When the Nb_Zr–Vac_O pair in monoclinic zirconia [P2_1/c] (charge +2, spin 1/2, on the O site with 3 Zr at a mean 2.09 Å, about C1 symmetry, nucleus: Zr with 7 O at 2.05 to 2.28 Å, 3.4 Å from the atom with the most spin) is calculated with HSE06 (remark: hardly checked against measurements for such a metal; the isotropic part is numerically unsure by about 3 MHz; the isotropic part lacks core polarization), the ⁹¹Zr hyperfine interaction tensor eigenvalue closest to zero is -11.5 MHz, the ⁹¹Zr hyperfine interaction tensor eigenvalue of second-largest magnitude is -12.6 MHz and the A(⁹¹Zr) principal value (largest in magnitude) is -14.8 MHz.
We ran HSE06 on the Sn_Hf–Zr_Hf pair in baddeleyite-type hafnium oxide (charge -1, spin 1/2, about C1 symmetry, nucleus: Zr with 7 O at 2.02 to 2.27 Å, part of the defect, 3.87 Å from the atom with the most spin) (remark: this charge is never the stable one; the isotropic part is numerically unsure by about 3 MHz; the isotropic part lacks core polarization) and found that its ⁹¹Zr hyperfine interaction tensor eigenvalue closest to zero is 0.13 MHz, its ⁹¹Zr hyperfine interaction tensor eigenvalue of second-largest magnitude is -0.87 MHz and its A(⁹¹Zr) principal value (largest in magnitude) is -3.19 MHz.
When a Zr_Mg center in rocksalt magnesium oxide (charge +1, spin 1/2, about D4h symmetry, nucleus: Zr with 6 O at 2.10 to 2.18 Å, part of the defect and with the most spin) is calculated with HSE06 (remark: hardly checked against measurements for such a metal; much of the isotropic part may be the PAW potential's error; the isotropic part is numerically unsure by about 3 MHz; the orbital term is left out, and may be large; the isotropic part lacks core polarization), the ⁹¹Zr hyperfine interaction tensor eigenvalue closest to zero is 107 MHz, the ⁹¹Zr hyperfine interaction tensor eigenvalue of second-largest magnitude is 107 MHz and the A(⁹¹Zr) principal value (largest in magnitude) is 183 MHz.
We ran HSE06 on the Ti_Hf–H_i pair in ordered Hf0.5Zr0.5O2 [Pc] (polar orthorhombic phase, Hf and Zr in alternate (001) planes, charge 0, spin 1/2, about C1 symmetry, nucleus: Zr with 7 O at 2.04 to 2.26 Å, 3.33 Å from the atom with the most spin) (remark: hardly checked against measurements for such a metal; the isotropic part is numerically unsure by about 3 MHz; the isotropic part lacks core polarization) and found that its ⁹¹Zr hyperfine interaction tensor eigenvalue closest to zero is -4.06 MHz, its ⁹¹Zr hyperfine interaction tensor eigenvalue of second-largest magnitude is -4.52 MHz and its A(⁹¹Zr) principal value (largest in magnitude) is -4.81 MHz.